First-principles data

PBE0-D3(BJ)//ωB97X-D3(BJ) run on gas-phase dissociative electron attachment e⁻ + SiH(OEt)3 → Si(OEt)3 + H⁻ (remark: not checked against measurements) finished: thermochemical threshold at 0 K = 3.33 eV
PBE0-D3(BJ)//ωB97X-D3(BJ) run on gas-phase dissociative electron attachment e⁻ + Ti(SiH3)(OMe)3 → Ti(SiH3)(OMe)2⁻ + OCH3 (remark: not checked against measurements) finished: thermochemical threshold at 0 K = 3.28 eV
ωB97M-V//ωB97X-D3(BJ) run on gas-phase ion-pair dissociation e⁻ + NbF₃ → NbF₂⁺ + F⁻ + e⁻ (remark: not checked against measurements; a ground state's spin is unsure) finished: thermochemical threshold at 0 K = 10.31 eV
r²SCAN-D4//ωB97X-D3(BJ) run on the gas-phase dissociative electron attachment e⁻ + dmamp → CH2NMe2⁻ + Me2CO, parent molecule: 1-dimethylamino-2-methyl-2-propoxyl radical (remark: not checked against measurements) finished: thermochemical threshold at 0 K = 0.29 eV
CCSD(T)//ωB97X-D3(BJ) run on gas-phase dissociative electron attachment e⁻ + BCl(OH)2 → BCl(OH)⁻ (as loosely held pieces) + OH (remark: not checked against measurements) finished: thermochemical threshold at 0 K = 4.26 eV
CCSD(T)//ωB97X-D3(BJ) run on dissociative electron attachment to gas-phase P(SH)₃ producing P(SH)₂⁻ and SH (remark: not checked against measurements) finished: thermochemical threshold at 0 K = 0.84 eV
PBE0-D3(BJ)//ωB97X-D3(BJ) run on gas-phase dissociative ionization e⁻ + InMe2(NMe3) → InMe2⁺ + NMe3 + 2 e⁻ (remark: not checked against measurements) finished: thermochemical threshold at 0 K = 6.44 eV
r²SCAN-D4//ωB97X-D3(BJ) run on gas-phase DI channel e⁻ + WOCl₄(OH₂) → 2e⁻ + WCl₄(OH₂)⁺ + O (remark: not checked against measurements) finished: thermochemical threshold at 0 K = 13.81 eV
B2GP-PLYP-D3(BJ)//ωB97X-D3(BJ) run on gas-phase ion-pair dissociation e⁻ + RuF₅ → RuF₄⁺ + F⁻ + e⁻ (remark: not checked against measurements; a ground state's spin is unsure) finished: thermochemical threshold at 0 K = 10.77 eV
ωB97M-V//ωB97X-D3(BJ) run on the gas-phase dissociative electron attachment e⁻ + SnCl3(NSi2H6) → SnCl3⁻ + NSi2H6 (remark: not checked against measurements) finished: thermochemical threshold at 0 K = -0.77 eV
PBE0-D3(BJ)//ωB97X-D3(BJ) run on gas-phase ion-pair dissociation e⁻ + SbH₂I → SbHI⁺ + H⁻ + e⁻ (remark: not checked against measurements) finished: thermochemical threshold at 0 K = 10.12 eV
r²SCAN-D4//ωB97X-D3(BJ) run on the gas-phase dissociative electron attachment e⁻ + C2F5COF → CF3CF2CO + F⁻, parent molecule: pentafluoropropionyl fluoride (remark: not checked against measurements) finished: thermochemical threshold at 0 K = 1.73 eV